compound & space group & theory & result \\
\hline
orthorhombic strontium zirconate & No. 62 & derived from the RPA on formation and cohesion (on PBEsol's orbitals) & ΔEf per O atom (RPA) -5.89 eV \\
NaReOCl4 & P1 & r2SCAN+rVV10 & heat of formation -1.4 eV atom⁻¹ \\
Fe2SiO4 & R3m & r2SCAN & transport spin polarization for the optimal current direction 0.0 %; maximal altermagnetic spin-splitting energy 0.00 eV; average AM spin splitting 0.000 eV; energy by which the lowest altermagnetic ordering is favored over its best non-AM competitor -76.2 meV per magnetic atom \\
Ga2Y5LaO11 & No. 8 & a learned potential, on a structure that the potential relaxed and DFT didn't & V_MLIP (MLIP-relaxed geometry, not DFT-relaxed) 14.30 Å3/atom; MLIP formation energy (MLIP-relaxed structure, no DFT relaxation) -3.459 eV atom⁻¹; ΔE_MLIP vs. competing phases (MLIP-relaxed, not DFT-relaxed) 94 meV per atom \\
Ag2HgBr4 & Fd-3m & r2SCAN+rVV10 & G-modulus 4 GPa; E 10 GPa \\
AlHS2 & No. 36 & r2SCAN+rVV10 & heat of formation -0.8 eV atom⁻¹ \\
AuCuS4 & No. 11 & r2SCAN+rVV10 & net magnetization 0.0 μB/atom \\
tellurium dioxide & No. 43 & derived from diffusion Monte Carlo on cohesion (with LDA's fixed nodes, against r2SCAN+rVV10) & DMC lowering of the cohesive energy 0.36 eV atom⁻¹ \\